DFT results

Formula & System & Functional & Electronic energy of the sextet relative to the doublet [eV] \\
\hline
gaseous PdO2⁺ & doublet, cation of: palladium dioxide & PBE0-D3(BJ)//ωB97X-D3(BJ) & 0.45 \\